DFT results

Formula; Theory; Result
film of cubic CdSe (110) on trigonal SiO2 (01-11); r2SCAN+rVV10 with HSE06 band edges; conduction band discontinuity ΔE_c (positive if higher in CdSe) -3.14 eV
P42/mnm FeF2(001) on Fm-3m Li3Sb(100); r2SCAN+rVV10 with HSE06 band edges; conduction band discontinuity ΔE_c (positive if higher in FeF2) 0.498 eV
film of pyrite-type PtAs2 (110) on tetragonal CuInSe2 (110); r2SCAN+rVV10 with HSE06 band edges; conduction band discontinuity ΔE_c (positive if higher in PtAs2) 0.153 eV
film of cubic C (111) on trigonal CaCd2P2 (0001); r2SCAN+rVV10 with HSE06 band edges; conduction band discontinuity ΔE_c (positive if higher in C) 3.63 eV
film of cubic Mg2Ge (111) on cubic C (111); r2SCAN+rVV10 with HSE06 band edges; conduction band discontinuity ΔE_c (positive if higher in Mg2Ge) -3.81 eV
film of rhombohedral ZnSnF6 (01-12) on trigonal SiO2 (10-10); r2SCAN+rVV10 with HSE06 band edges; conduction band discontinuity ΔE_c (positive if higher in ZnSnF6) -2.48 eV
film of rhombohedral CaCO3 (0001) on cubic Si (111); r2SCAN+rVV10 with HSE06 band edges; conduction band discontinuity ΔE_c (positive if higher in CaCO3) 3.47 eV
film of rhombohedral GaF3 (01-12) on trigonal SiO2 (10-10); r2SCAN+rVV10 with HSE06 band edges; conduction band discontinuity ΔE_c (positive if higher in GaF3) -1.97 eV